{"compound": "chalcopyrite lithium indium telluride", "space_group": "I4̄2d, #122", "method": "r²SCAN+rVV10", "volume [Å³/atom]": 32.8}
{"compound": "pyrochlore Er₂Mn₂O₇", "method": "DFT-r2SCAN", "energy of formation [eV/atom]": -2.99}